* ScTaP2 (P-3m1), +1% biaxial strain in the (0001) plane: PBEsol strain normal to the (0001) plane -0.835 %
* NbBiLi2O6 (R-3, #148), +1% biaxial strain in the (0001) plane: PBE strain normal to the (0001) plane -0.893 %
* ordered GaSe0.25S0.75 (P3m1, #156), +1.5% biaxial strain in the (0001) plane: PBE+D3(BJ) strain normal to the (0001) plane -0.833 %
* 1T-PtSe2, -2% biaxial strain in the (0001) plane: PBE+D3(BJ) strain normal to the (0001) plane 2.948 %
* rhombohedral GaLaO3 (R-3c, #167), +2.4% biaxial strain in the (0001) plane: PBE strain normal to the (0001) plane -1.455 %
* Al3Hf3C5 (P6_3/mmc, #194), -2% biaxial strain in the (0001) plane: r²SCAN strain normal to the (0001) plane 0.965 %
* Ag3AsSe3 (R3c, #161), +2.25% biaxial strain in the (0001) plane: PBEsol strain normal to the (0001) plane -3.345 %
* Zn3SSeTe (P3m1), -1.5% biaxial strain in the (0001) plane: PBEsol strain normal to the (0001) plane 0.971 %